r²SCAN run on Zr2RhGa8 (P4/mmm) finished: optical dielectric constant (real part, 633 nm) = -0.87, imaginary part of the relative permittivity at 633 nm = 22
r²SCAN run on Sc₄Pd₂PtAu (R3̄m) finished: abs. cross section per particle volume (small sphere in water, 400–700 nm) = 31 μm²/μm³, abs. cross section per particle volume (small sphere in water, 700–1350 nm) = 6.6 μm²/μm³